Calculated properties

crystal  symmetry  functional  calculated Eg [eV]
Ag₅PO₄Te  P4/nmm  HSE06  1.47